DFT results

With r2SCAN+U, we obtain for Fe2GeO4 (Pnma) an overpotential for water oxidation to O₂ of 0.84 V, a reaction free energy of the OH* → O* step of 1.37 eV, an OH* binding free energy ΔG_OH of 0.00 eV and an unsigned offset of the step free energy ΔG(OH → O) from 1.6 eV of 0.23 eV.